At the detailed balance with unit sticking on rev-vdW-DF2 level, the MoCl₃/Mo(111) adsorption system (remark: this method missed its lab check on binding energies; some starts fell apart, so it may be short-lived) shows a log10 of the desorption rate constant in s⁻¹ at 200 °C of -57.5, a log10 of the desorption rate constant in s⁻¹ at 300 °C of -44.3 and a log10 of the desorption rate constant in s⁻¹ at 400 °C of -35.1.